{"compound": "diamond cubic Si", "system": "Cl_Si, charge 0, spin 1/2, about C1 symmetry, nucleus: Si with 4 Si at 2.35 to 2.36 Å, 3.63 Å from the atom with the most spin", "method": "PBEsol on HSE06 geometries", "remark": "may be spin-contaminated; the isotropic part lacks core polarization", "²⁹Si Fermi contact term [MHz]": -24.4, "anisotropic HF interaction constant b for ²⁹Si (defined by A∥ = a + 2b) [MHz]": -2.08}
{"compound": "beta-Si₃N₄", "system": "(Al_Si–Al_Si) defect complex, charge -1, spin 1/2, about Cs symmetry, nucleus: Si with 4 N at 1.69 to 1.75 Å, 4.4 Å from the atom with the most spin, mean of 2 alike", "method": "HSE06", "remark": "the isotropic part lacks core polarization", "²⁹Si Fermi contact term [MHz]": 0.82, "anisotropic HF interaction constant b for ²⁹Si (defined by A∥ = a + 2b) [MHz]": -0.15}
{"compound": "4H-SiC", "system": "Ca_Si, 4H polytype, charge 0, spin 1, on the quasi-cubic site of Si, about Cs symmetry, nucleus: Si with 4 C at 1.86 to 1.91 Å, 1.86 Å from the atom with the most spin, mean of 4 alike", "method": "DD-PBE0 on HSE06 geometries", "remark": "the isotropic part lacks core polarization", "²⁹Si Fermi contact term [MHz]": 12.2, "anisotropic HF interaction constant b for ²⁹Si (defined by A∥ = a + 2b) [MHz]": 0.23}